First-principles data

Q: What does PBEsol on r2SCAN geometries give for Mo on Ti's site in TiTaN2 in I41/amd (an ordered alloy) (remark: not checked against measurements)?
A: The E_sol(Mo), μ_Mo = E_bulk(Mo), μ_Ti = E_bulk(Ti) is 3.44 eV.

Q: What does r2SCAN-D4//PBE0-D3(BJ) give for the gas-phase reaction Sc(NEtMe)3 → ScH(NEtMe)2 + MeN=CHMe (remark: not checked against measurements; the saddle lies below the separated products)?
A: The Δ‡H at 298 K (one step) is 83.4 kJ/mol.

Q: What does r2SCAN + SOC give for YPd2Al in P63/mmc (crystal structure from r2SCAN)?
A: The average Fermi velocity is 6.25 ×10⁵ m/s.

Q: What does scalar-relativistic ωB97M-V give for the isolated neutral Nb–La diatomic system (lowest potential curve found, separated-atom asymptote set to zero) (remark: not checked against measurements)?
A: The interatomic potential at 0.8 Å is 633.2 eV, the interatomic potential at 0.9 Å is 401.1 eV, the interatomic potential at 1 Å is 260.5 eV, the interatomic potential at 1.1 Å is 168.5 eV, the interatomic potential at 1.2 Å is 109.9 eV and the interatomic potential at 1.3 Å is 71.03 eV.

Task: estimate the LAK on r2SCAN geometries result for an O atom (bonded to 1 In and 3 Zn; 3.44 Å from the defect) at an O vacancy (charge +2; the missing O was bonded to 4 In; nearest metals In at 2.1 Å, In at 2.2 Å, In at 2.4 Å, In at 2.8 Å and Zn at 3.0 Å) in amorphous In-Zn oxide (In:Zn = 1:2) (remark: such values missed their lab check; a learned potential made the glass; includes a lasting rearrangement of the glass).
Answer: ¹⁷O quadrupolar coupling constant C_Q 3.03 MHz

Q: What does HSE06 ΔSCF on r2SCAN geometries give for a complex of F at an interstitial site and substitutional N in diamond-cubic germanium in Fd-3m (at the measured lattice, charge 0, atom: F with 1 Ge at 1.80 Å, part of the defect) (remark: such values missed their lab check, which had only other elements; one k-point can split like atoms by about 0.3 eV)?
A: The F 1s core-level binding energy shift relative to interstitial F in charge state -1 is 2.24 eV.

Task: estimate the scalar-relativistic PBE0 result for the isolated neutral K–Hg diatomic system (lowest potential curve found, separated-atom asymptote set to zero) (remark: not checked against measurements).
Answer: interatomic potential at 0.3 Å 8735.1 eV, interatomic potential at 0.35 Å 5882.3 eV, interatomic potential at 0.4 Å 4071.3 eV, interatomic potential at 0.45 Å 2886.4 eV, interatomic potential at 0.5 Å 2100.5 eV and interatomic potential at 0.6 Å 1190.2 eV

Task: estimate the r2SCAN+rVV10 result for vacancy-compensated La-doped Pca2₁ HfO2, La on 12.5% of cation sites and vacancies on 3.12% of O sites (single-domain (001) epitaxial film at -2% in-plane biaxial strain, single Hf28La4O62 SQS, 1 ∥ long axis, 3 ∥ polarization defined relative to the fluorite phase) (remark: the polar phase is strongly distorted).
Answer: e33^clamped-ion 0.44 C/m2, e33 (internal-strain contribution) -0.33 C/m2 and frozen-ion elastic constant C33 456 GPa

Task: estimate the rev-vdW-DF2 result for SiFI on the Ni/Si-terminated NiSi(010) surface (b < a < c setting) (remark: some starts fell apart, so it may be short-lived).
Answer: shortest adsorbate-surface Si-Si bond length 2.33 Å, shortest I–Ni bond length between adsorbate and surface 2.67 Å, r(F–Si) within the adsorbate 1.61 Å and r(Si–I) within the adsorbate 2.57 Å

Task: estimate the harmonic transition-state theory on r2SCAN+rVV10//rev-vdW-DF2 result for NHNH(ads) → NHN(ads) + H(ads) on the Rh(111) surface (remark: the same calculation in rev-vdW-DF2 missed its lab check on barriers; the slab's lower magnetic state isn't used).
Answer: base-10 logarithm of the forward reaction rate constant in s⁻¹ at 200 °C 5.5, base-10 logarithm of the forward reaction rate constant in s⁻¹ at 300 °C 6.9, base-10 logarithm of the forward reaction rate constant in s⁻¹ at 400 °C 7.8, 300 °C reverse rate constant per site at unit coverages, log10(k/s⁻¹) 3.8 and reactive sticking coefficient at 300 °C (log10) 0.0

Task: estimate the ωB97M-V//r2SCAN+rVV10 with a CCSD(T) cluster correction result for the etch step (*O)SiF3 + HF(g) → *OH + SiF4(g) (HF breaking the last Si-O back bond, with a neighbouring group of the surface as the proton's relay; once the site has reacted with 2 HF) on α-cristobalite SiO2(101) with 4.9 single silanols per nm² (1.63 nm² cell) (remark: r2SCAN+rVV10 missed its lab check on barriers).
Answer: intrinsic barrier from the adsorbed state 1.87 eV, TS energy relative to separated reactants 1.26 eV and Ea,rev (from the adsorbed products) 1.67 eV

Q: What does r2SCAN-D4/SMD//B3LYP-D4 give for the cleavage of the SiHF-Si backbond by OH⁻ in water on an edge of the H-capped Si10 cage model of Si(100) (3 extra explicit H2O, [etchant] = 1 M, associative pathway) (remark: this method missed its lab check; in ωB97M-V/SMD it lies below a neighboring minimum, so is no barrier from that side)?
A: The free energy of activation from the separated reactants to the first transition state at 25 °C (Si–O bond formation with 2 hydrogen transfers) is 34.3 kJ/mol.

Task: estimate the PBEsol on HSE06 geometries result for a Si vacancy in ZrSiO4 (zirconium silicate) in I41/amd (charge -3, spin 1/2, about Cs symmetry, nucleus: Zr with 8 O at 1.91 to 2.37 Å, 4.52 Å from the atom with the most spin) (remark: this charge is never the stable one; the isotropic part is numerically unsure by about 3 MHz; the isotropic part lacks core polarization).
Answer: ⁹¹Zr isotropic hyperfine coupling constant -6.86 MHz

Q: What does rev-vdW-DF2 give for cyclo[C(CCH2)CHCH(O)CHCH]* → cyclo[C(CCH)CHCH(O)CHCH]* + H* on Ru(10-11) (remark: this method missed its lab check)?
A: The ETS − EIS, with the adsorbed reactant as initial state is 0.40 eV.

Task: estimate the r2SCAN-D4//ωB97X-D3(BJ) result for the gas-phase dissociative electron attachment e⁻ + c-C4H2F6 → C4H2F5 (SMILES F[C]1CC(F)(F)C1(F)F) + F⁻ (parent molecule: 1,1,2,2,3,3-hexafluorocyclobutane) (remark: not checked against measurements).
Answer: thermodynamic threshold (T = 0 K) 1.60 eV

Q: What does PBEsol ΔSCF on r2SCAN+rVV10 geometries give for a C atom (bonded to 2 O and C, and to Ru of the surface) of intact adsorbed CF3COOH on pristine RuAl(110) (surface coverage 1.00 nm⁻²) (remark: not checked against measurements)?
A: The work-function-corrected C 1s BE shift (adsorbate-free surface Φ added) relative to C bonded to 2 O and C in gas-phase CF3COOH is -4.39 eV.